{"formula": "Pb4TeSe3", "sg": "Pm-3m", "xc": "DFT-LDA", "excess enthalpy over a mechanical mixture of Fm-3m PbTe and Fm-3m PbSe [meV atom⁻¹]": 27.75}